gas-phase reaction Ca(Me-amd)2 + H2O → Ca(OH)(Me-amd) + HMe-amd, Me-amd: N,N'-dimethylacetamidinato by ωB97M-V//PBE0-D3(BJ) (remark: not checked against measurements; the saddle lies below the separated products; the reactants first form a complex; the barrier from the reactants' complex may be much higher) → enthalpy of activation at 298 K (one step, relative to separated reactants) -62.8 kJ/mol, ΔG^‡ at 298 K, 1 bar for one step, referenced to isolated reactants -19 kJ/mol, ΔG^‡ at 500 K, 1 bar for one step, referenced to isolated reactants 12 kJ/mol, ΔG^‡ at 700 K, 1 bar for one step, referenced to isolated reactants 42 kJ/mol
gas-phase ligand exchange between WCl6 and Zn(C2H5)2 to form W(C2H5)Cl5 and Zn(C2H5)Cl by PBE0-D3(BJ)//ωB97X-D3(BJ) (ωB97X-V for some structures) (remark: not checked against measurements) → activation enthalpy ΔH‡ at 298 K for the singlet pathway from isolated reactants 54.7 kJ/mol
gas-phase reaction SiF3CH3 → CH3F + SiF2 by CCSD(T)//PBE0-D3(BJ) (remark: the same calculation in ωB97M-V missed its lab check on main-group barriers) → activation enthalpy at 298 K (one step) 520.1 kJ/mol
reaction AlH(CH3)2(g) + SiHCl3(g) → Al(SiCl3)(CH3)2(g) + H2(g) by PBE0-D3(BJ)//ωB97X-D3(BJ) (remark: not checked against measurements) → activation enthalpy ΔH‡ at 298 K for the singlet pathway from isolated reactants 67.6 kJ/mol
gas-phase oxidative addition MoCp2 + SiH2Cl2 → MoH(SiHCl2)Cp2 by ωB97M-V//ωB97X-D3(BJ) (remark: this method missed its lab check on activation energies; spin-contaminated) → activation enthalpy ΔH‡ at 298 K for the singlet pathway from isolated reactants 20.8 kJ/mol
gas-phase reaction Ni(acac)2 + HF → NiF(acac) + Hacac, acac: acetylacetonato by ωB97M(2)//PBE0-D3(BJ) (remark: not checked against measurements; the saddle lies below the separated products; a ground state's spin is unsure; the products need a change of spin; the barrier from the reactants' complex may be much higher) → enthalpy of activation at 298 K (one step, relative to separated reactants) 62.9 kJ/mol
protolytic elimination of HCl from SiHCl3 + (CH3)2NNH2 to form SiHCl2NHN(CH3)2 in the gas phase by CCSD(T)//ωB97X-D3(BJ) (remark: the same calculation in ωB97M-V missed its lab check on activation energies) → activation enthalpy ΔH‡ at 298 K for the singlet pathway from isolated reactants 49.1 kJ/mol
gas-phase reaction In(vinyl)Cl2 → InHCl2 + C2H2 by CCSD(T)//PBE0-D3(BJ) (remark: not checked against measurements) → enthalpy of activation at 298 K (one step) 259.0 kJ/mol
the gas-phase reaction GaH2Ph → GaH + C6H6 by ωB97M-V//PBE0-D3(BJ) (remark: not checked against measurements) → enthalpy of activation at 298 K (one step) 272.2 kJ/mol, single-step Gibbs free energy barrier at 298 K and 1 bar 267 kJ/mol, single-step Gibbs free energy barrier at 500 K and 1 bar 266 kJ/mol, single-step Gibbs free energy barrier at 700 K and 1 bar 264 kJ/mol
gas-phase reaction Ru(dmpd)2 + H2 → Ru(dmpd)H + Hdmpd, dmpd: 2,4-dimethylpentadienyl by r²SCAN-D4//PBE0-D3(BJ) (remark: not checked against measurements; the saddle lies below the separated products; oxidative addition wasn't searched) → enthalpy of activation at 298 K (one step, relative to separated reactants) 96.2 kJ/mol
the gas-phase oxidative addition Mo(CH2CHCH2)Cp(CO) + SiH2Cl2 → Mo(CH2CHCH2)(SiH2Cl)CpCl(CO) by ωB97M-V//ωB97X-D3(BJ) (remark: this method missed its lab check on activation energies; part of the path wasn't followed, so the barrier may be higher) → activation enthalpy ΔH‡ at 298 K for the singlet pathway from isolated reactants -26.2 kJ/mol
gas-phase reaction TiCl3(OiPr) → TiHCl3 + Me2CO by PBE0-D3(BJ) (remark: not checked against measurements; the saddle lies below the separated products; a structure keeps a stray imaginary mode) → enthalpy of activation at 298 K (one step) 206.8 kJ/mol, ΔS‡ (298 K, 1 bar), one step 3 J/(mol K)
gas-phase reaction ReO3Me + NH3 → ReO3(NH2) + CH4 by ωB97M-V//PBE0-D3(BJ) (remark: not checked against measurements; the barrier from the reactants' complex may be much higher) → enthalpy of activation at 298 K (one step, relative to separated reactants) 177.3 kJ/mol, ΔG^‡ at 298 K, 1 bar for one step, referenced to isolated reactants 219 kJ/mol, ΔG^‡ at 500 K, 1 bar for one step, referenced to isolated reactants 249 kJ/mol, ΔG^‡ at 700 K, 1 bar for one step, referenced to isolated reactants 277 kJ/mol
gas-phase reaction Hf(CH3)2Cp2 + SiH(OSiH3)3 → Hf(Si(OSiH3)3)(CH3)Cp2 + CH4, second reactant: a molecular model of a hydride; surface modeled: silica by ωB97M-V//ωB97X-D3(BJ) (remark: not checked against measurements) → activation enthalpy ΔH‡ at 298 K for the singlet pathway from isolated reactants 114.4 kJ/mol
gas-phase reaction HfCp2Cl2 + Si(OH)3(Si(OH)3) → Hf(Si(OH)3)Cp2Cl + SiCl(OH)3, second reactant: a molecular model of an oxygen vacancy, which is an Si-Si bond; surface modeled: silica by ωB97M-V//ωB97X-D3(BJ) (remark: not checked against measurements; another of the model's groups binds in the highest saddle, which may lie too low) → activation enthalpy ΔH‡ at 298 K for the singlet pathway from isolated reactants 97.2 kJ/mol
gas-phase reaction Ge(NEt2)4 + H2O → Ge(NEt2)3(OH) + HNEt2 by r²SCAN-D4//PBE0-D3(BJ) (remark: not checked against measurements; the barrier from the reactants' complex may be much higher) → enthalpy of activation at 298 K (one step, relative to separated reactants) 62.1 kJ/mol